First-principles data

Eu<sub>2</sub>Mg<sub>4</sub>AgAu (Amm2) was studied in PBEsol+U, where its net magnetic moment μ equals 1.82 μB/atom. YbNi<sub>4</sub>Zn (F-43m) (constrained to the YbNi<sub>4</sub>Au lattice) was studied in r2SCAN (remark: doubtful; 4f moments left out), where its net magnetic moment μ equals 0.24 μB/atom.